{"compound": "MoO2(NH2)Cl2* on the Mo/N-terminated β-Mo2N(001) surface", "method": "optB88-vdW//rev-vdW-DF2", "remark": "the same calculation in rev-vdW-DF2 missed its lab check", "formation energy (reference states: Mo(s), HCl(g), NH3(g), H2O(g), H2(g)) [eV]": -6.69}
{"compound": "interstitial F in amorphous Ga2O3", "system": "at a site where it rests at charge -1 as a fluoride ion, with F bonded to Ga at 1.92 Å, Ga at 1.92 Å, Fermi level at the conduction band minimum, against ½F2", "method": "HISS", "remark": "a learned potential made the glass; not checked against measurements; one site in one model", "E_f (q = -1) [eV]": -4.25}
{"compound": "chlorine substituting for oxygen in amorphous indium gallium zinc oxide (In:Ga:Zn = 4:1:1)", "system": "O site initially coordinated by four In (2.13, 2.18, 2.26, 2.32 Å), Fermi level at the CBM, chemical potentials from ½Cl2 and ½O2", "method": "HISS", "remark": "a learned potential made the glass; not checked against measurements; one site in one model; may include the glass's own relaxation", "E_f (q = +1) [eV]": 2.37}
{"compound": "interstitial O in amorphous InGaZnO4", "system": "at a site where it rests at charge 0 as a peroxide ion, with O bonded to In at 2.15 Å, Ga at 2.20 Å, In at 2.30 Å, and O bonded to Ga at 1.95 Å, Zn at 2.13 Å, Fermi level at the conduction band minimum, against ½O2", "method": "HISS", "remark": "a learned potential made the glass; not checked against measurements, and a related check on crystals missed; a single hole may be bound too weakly; one site in one model; includes a lasting rearrangement of the glass", "E_f (q = -1) [eV]": 0.85}
{"compound": "near-interface O vacancy in HfO2/Si(001)", "system": "4.2 Å into the amorphous HfO2 from interface 2, the lower (001) face of Si against HfO2, at a site bonded to 3 Hf, Fermi level at the VBM of Si, against O2 molecules", "method": "HISS", "remark": "one site in one model; not checked against measurements", "E_f (q = +1) [eV]": 5.87, "E_f (q = 0) [eV]": 7.01}
{"compound": "interstitial O in amorphous In-Ga-Zn oxide (In:Ga:Zn = 5:1:3)", "system": "at a site where it rests at charge 0 as a peroxide ion, with O bonded to Zn at 2.03 Å, In at 2.18 Å, In at 2.65 Å, and O bonded to In at 2.10 Å, In at 2.16 Å, Fermi level at the conduction band minimum, against ½O2", "method": "HSE06", "remark": "a learned potential made the glass; not checked against measurements, and a related check on crystals missed; one site in one model", "E_f (q = 0) [eV]": 1.15, "E_f (q = -2) [eV]": -0.15}
{"compound": "Cl dopant at the O site of amorphous In-Ga-O with cation ratio In:Ga = 1:1", "system": "O site, originally CN = 3 with r(O–Ga) = 1.88, 1.90 Å and r(O–In) = 2.18 Å, E_C − E_F = 0, w.r.t. ½Cl2 and ½O2", "method": "HSE06", "remark": "a learned potential made the glass; not checked against measurements; one site in one model; may include the glass's own relaxation", "E_f (q = +1) [eV]": 2.42, "E_f (q = -1) [eV]": 4.01}
{"compound": "Co(tmeda) adsorbed on Co/Si-terminated CoSi2(110)", "system": "tmeda: tetramethylethylenediamine", "method": "optB88-vdW//rev-vdW-DF2", "remark": "the same calculation in rev-vdW-DF2 missed its lab check", "reaction energy to form it from solid cobalt and gaseous CH4, NH3 and H2 [eV]": 3.62}
{"compound": "CHC on Ni/Si-terminated NiSi(111) in the presence of preadsorbed silicon (13.0 × 10¹⁴ atoms/cm²)", "system": "slab area 1.16 × 10⁻¹⁴ cm² per cell", "method": "r2SCAN+rVV10//rev-vdW-DF2", "remark": "the same calculation in rev-vdW-DF2 missed its lab check on clean surfaces", "formation energy relative to CH4(g) and H2(g) [eV]": 3.14, "ΔΔE_ads vs. clean surface (positive = weaker binding) [eV]": -0.07}
{"compound": "single Mo atom adsorbed on Mo(110) with 8.9 preadsorbed C atoms per nm²", "system": "slab area 1.12 × 10⁻¹⁴ cm² per cell", "method": "r2SCAN+rVV10//rev-vdW-DF2", "remark": "the same calculation in rev-vdW-DF2 missed its lab check on clean surfaces; the surface itself rearranges; the layer rearranges into a lower form than its reference; may include a further rebuilding of the surface", "formation energy with respect to Mo(s) [eV]": 0.02, "ΔΔE_ads vs. clean surface (positive = weaker binding) [eV]": -1.16}
{"compound": "atomic H adsorbed on Ru(0001) precovered with 10.1 O per nm²", "system": "1.59 nm² cell", "method": "rev-vdW-DF2", "remark": "this method missed its lab check on clean surfaces", "reaction energy of formation from gaseous H2 [eV]": -0.32}
{"compound": "Ta(HI)NI3 adsorbed on (10-11)-oriented ε-TaN terminated by nitrogen atoms", "method": "RPBE//rev-vdW-DF2", "remark": "the same calculation in rev-vdW-DF2 missed its lab check; some starts fell apart, so it may be short-lived", "reaction energy to form it from solid tantalum and gaseous HI, NH3 and H2 [eV]": -4.58}
{"compound": "Ti(CH3NCH2)(N(CH3)2)Cl2 adsorbed on Si/Ti-terminated C54-TiSi2(131) (axes a < b < c)", "method": "optB88-vdW//rev-vdW-DF2", "remark": "the same calculation in rev-vdW-DF2 missed its lab check", "formation energy (reference states: Ti(s), CH4(g), NH3(g), HCl(g), H2(g)) [eV]": -3.45}
{"compound": "an O vacancy near the interface of amorphous Al2O3 on amorphous InGa3Zn2O8", "system": "1.1 Å into the amorphous InGa3Zn2O8 from interface 1, at a site bonded to 2 Ga + 1 In, Fermi level at the VBM of amorphous InGa3Zn2O8, against O2 molecules", "method": "HISS", "remark": "one site in one model; not checked against measurements", "E_f (q = 0) [eV]": 4.54}
{"compound": "RhH(PF3)3 on P-precovered Rh(111) (5.1 P/nm²)", "system": "slab area 1.57 × 10⁻¹⁴ cm² per cell", "method": "rev-vdW-DF2", "remark": "this method missed its lab check on clean surfaces", "reaction energy to form it from solid rhodium and gaseous HF, PH3 and H2 [eV]": -6.82, "ΔΔE_ads vs. clean surface (positive = weaker binding) [eV]": 1.13}
{"compound": "RuCl adsorbed on C-precovered (5.6 nm⁻²) Al-terminated RuAl(100)", "system": "slab area 1.07 × 10⁻¹⁴ cm² per cell", "method": "r2SCAN+rVV10//rev-vdW-DF2", "remark": "the same calculation in rev-vdW-DF2 missed its lab check on clean surfaces; the surface itself rearranges; the layer rearranges into a higher form than its reference, and a lower one may exist", "formation energy relative to Ru(s), HCl(g) and H2(g) [eV]": -1.60, "ΔΔE_ads vs. clean surface (positive = weaker binding) [eV]": -1.36}
{"compound": "atomic H adsorbed on Si-terminated tetragonal MoSi2(112) precovered with 4.8 Cl per nm²", "system": "1.24 nm² cell", "method": "rev-vdW-DF2", "remark": "this method missed its lab check on clean surfaces", "reaction energy of formation from gaseous H2 [eV]": -0.23, "ΔΔE_ads vs. clean surface (positive = weaker binding) [eV]": 0.29}
{"compound": "N dopant at the O site of amorphous Ga-Zn-O with cation ratio Ga:Zn = 1:5", "system": "O site initially coordinated by four Zn (1.82, 2.05, 2.12, 2.18 Å), Fermi level at the CBM, chemical potentials from ½N2 and ½O2", "method": "DD-PBE0", "remark": "a learned potential made the glass; not checked against measurements, and a related check on crystals missed; a single hole may be bound too weakly; one site in one model", "E_f (q = 0) [eV]": 4.48}
{"compound": "N on O's site in amorphous In-Ga-Zn oxide (In:Ga:Zn = 1:1:4)", "system": "at an O site originally bonded to Ga at 1.84 Å, Ga at 1.88 Å, Zn at 2.02 Å, Zn at 2.25 Å, Fermi level at the conduction band minimum, against ½N2 and ½O2", "method": "HSE06 (relaxed in HSE06)", "remark": "a learned potential made the glass; not checked against measurements, and a related check on crystals missed; one site in one model; includes a lasting rearrangement of the glass", "E_f (q = -1) [eV]": 3.62}
{"compound": "F dopant at the O site of amorphous In-Zn-O with cation ratio In:Zn = 5:1", "system": "parent site O, CN = 4: Zn 2.07 Å, In 2.16 Å, In 2.19 Å, In 2.33 Å, Fermi level: CBM, references: ½F2, ½O2", "method": "r2SCAN", "remark": "a learned potential made the glass; not checked against measurements; one site in one model; in a larger cell the conduction band may take its electrons; includes a lasting rearrangement of the glass", "E_f (q = -1) [eV]": 0.81}
{"compound": "Cl on O's site in amorphous In-Ga-Zn oxide (In:Ga:Zn = 1:3:2)", "system": "at an O site originally bonded to Ga at 1.82 Å, Zn at 1.99 Å, Zn at 2.00 Å, Zn at 2.02 Å, Fermi level at the conduction band minimum, against ½Cl2 and ½O2", "method": "HSE06 (relaxed in HSE06)", "remark": "a learned potential made the glass; not checked against measurements; one site in one model; includes a lasting rearrangement of the glass", "E_f (q = -1) [eV]": 2.94}
{"compound": "Co(CH3NC(CH3)NCH2) adsorbed on Co/Si-terminated CoSi(100) precovered with 6.8 SiCl per nm²", "system": "slab area 1.17 × 10⁻¹⁴ cm² per cell", "method": "RPBE//rev-vdW-DF2", "remark": "the same calculation in rev-vdW-DF2 missed its lab check on clean surfaces; the layer has a lower arrangement that the search missed", "reaction energy to form it from solid cobalt and gaseous CH4, NH3 and H2 [eV]": 6.94}
{"compound": "homoepitaxial Al adatom on fcc Al(100)", "system": "larger 175-site slab cell, bulk-terminated surface", "method": "RPBE", "remark": "not checked against measurements", "energy of formation, E_f, measured from the bulk [eV]": 0.47}
{"compound": "AlCl4* on Al/Ni-terminated NiAl(110)", "method": "r2SCAN+rVV10//rev-vdW-DF2", "remark": "the same calculation in rev-vdW-DF2 missed its lab check", "formation energy relative to Al(s), HCl(g) and H2(g) [eV]": -5.58}